{"formula": "BaLa₂ZnO₅", "sg": "#140", "case": "K substitutional on Ba", "xc": "r²SCAN with HSE06 band edges", "trap level E_t − E_v (0/−) [eV]": 0.49, "trap depth E_c − E_t (0/−) [eV]": 4.16}